Task: estimate the AM05 result for substitutional tantalum on the zirconium site in ZrNi$_{2}$Si$_{2}$ in #139 (site fraction 1/5).
Answer: electronic density of states near the Fermi level (within about 0.4 eV) 0.597 states/eV per atom

Task: estimate the AM05 result for a neutral zinc interstitial in Ca$_{3}$Au$_{4}$Zn$_{2}$In$_{2}$ in #164 (33 atoms per supercell).
Answer: electronic density of states near the Fermi level (within about 0.4 eV) 0.436 states/eV per atom

Task: estimate the r2SCAN meta-GGA result for Mn substituting for Ge in beta-MoGe2 in I4/mmm (25% Mn).
Answer: electronic density of states near the Fermi level (within about 0.4 eV) 0.514 states/eV per atom, electron spin polarization in an energy window around E$_{F}$ 51.98 %, M$_{tot}$ per cell 3.233 μ_B and largest on-site spin moment 3.761 μ_B

Task: estimate the DFT (PBEsol) result for substitutional indium on the palladium site in SrPdAgGe$_{2}$ in #119 (site fraction 1/5).
Answer: electronic density of states near the Fermi level (within about 0.4 eV) 0.395 states/eV per atom

Q: What does r2SCAN meta-GGA give for Sc7Ga3N2 in Cmmm?
A: The electronic density of states near the Fermi level (within about 0.4 eV) is 0.438 states/eV per atom.

Task: estimate the HSE06 hybrid DFT result for Ta substituting for Ti (site 3 of 3) in Ti5B6 in Cmmm (1 in 20) (remark: doubtful: the average over energy may be far from the value at the Fermi level itself, and can even change the other way).
Answer: electronic density of states near the Fermi level (within about 0.4 eV) 0.288 states/eV per atom

Task: estimate the LAK result for a neutral vacant lanthanum site in LaN$_{2}$ in #139 (24 atoms per supercell).
Answer: electronic density of states near the Fermi level (within about 0.4 eV) 0.581 states/eV per atom

Q: What does DFT (PBEsol) give for RuCo4Ga3 in P4/mmm?
A: The electronic density of states near the Fermi level (within about 0.4 eV) is 0.885 states/eV per atom, the electron spin polarization in an energy window around E$_{F}$ is 1.69 % and the largest on-site spin moment is 0.454 μ_B.

Task: estimate the WC result for Nb2Mo6CN7 in P3m1.
Answer: electronic density of states near the Fermi level (within about 0.4 eV) 0.333 states/eV per atom

Task: estimate the DFT (PBEsol) result for WMo$_{3}$Ru$_{12}$ in #187.
Answer: electronic density of states near the Fermi level (within about 0.4 eV) 0.978 states/eV per atom

Q: What does DFT (PBEsol) give for neutral antisite aluminum on the nickel sublattice in MgPtNiAl in #216 (32 atoms per supercell)?
A: The electronic density of states near the Fermi level (within about 0.4 eV) is 0.434 states/eV per atom.

Q: What does HSE06 hybrid DFT give for Pu$_{2}$ZnGa$_{3}$ in #166?
A: The electronic density of states near the Fermi level (within about 0.4 eV) is 0.636 states/eV per atom, the electron spin polarization in an energy window around E$_{F}$ is 56.09 % and the largest on-site spin moment is 4.934 μ_B.

Task: estimate the r2SCAN+SOC result for W substituting for Zr (site 1 of 2) in ScHfZr6 in P-6m2 (1 in 18).
Answer: electronic density of states near the Fermi level (within about 0.4 eV) 0.918 states/eV per atom

Q: What does mBEEF give for a neutral vacant niobium site in NbCo$_{4}$Al$_{5}$ in #123 (40 atoms per supercell)?
A: The electronic density of states near the Fermi level (within about 0.4 eV) is 0.433 states/eV per atom.

Q: What does r2SCAN meta-GGA give for Ba$_{4}$IrS$_{6}$ in #167 (remark: doubtful: the average over energy may be far from the value at the Fermi level itself, and can even change the other way)?
A: The electronic density of states near the Fermi level (within about 0.4 eV) is 0.591 states/eV per atom.

Task: estimate the OFR2 result for IrPt$_{7}$ in #225.
Answer: electronic density of states near the Fermi level (within about 0.4 eV) 1.503 states/eV per atom

Task: estimate the BEEF-vdW result for a neutral Cu vacancy (next to 4 Cu and 8 Pt) in Pt4Cu3Sn in I4/mmm (32-atom cell).
Answer: electronic density of states near the Fermi level (within about 0.4 eV) 0.396 states/eV per atom

Task: estimate the DFT (PBEsol) result for a neutral vacant lanthanum site in La$_{2}$Rh$_{2}$Au in #65 (25 atoms per supercell).
Answer: electronic density of states near the Fermi level (within about 0.4 eV) 0.589 states/eV per atom

Q: What does optPBE-vdW give for a neutral vacant nickel site (next to 12 Ni) in Ni$_{7}$Al in #225 (32 atoms per supercell)?
A: The electronic density of states near the Fermi level (within about 0.4 eV) is 1.297 states/eV per atom, the electron spin polarization in an energy window around E$_{F}$ is -36.16 %, the M$_{tot}$ per cell is 10.63 μ_B and the largest on-site spin moment is 0.468 μ_B.

Q: What does DFT (PBEsol) give for NbPdCu$_{4}$ in #216?
A: The electronic density of states near the Fermi level (within about 0.4 eV) is 0.531 states/eV per atom.

Q: What does HSE06 hybrid DFT give for HfTiSi in #62?
A: The electronic density of states near the Fermi level (within about 0.4 eV) is 0.595 states/eV per atom.

Q: What does r2SCAN+SOC give for Pd substituting for Ag in SrAgZn2In in C2 (1 in 5)?
A: The electronic density of states near the Fermi level (within about 0.4 eV) is 0.482 states/eV per atom.

Task: estimate the HSE06 hybrid DFT result for a neutral La vacancy in Mg2LaZn4 in I4/mmm (28-atom cell).
Answer: electronic density of states near the Fermi level (within about 0.4 eV) 0.265 states/eV per atom

Q: What does MS0 give for Si$_{2}$Te$_{3}$ in #162?
A: The electronic density of states near the Fermi level (within about 0.4 eV) is 0.290 states/eV per atom.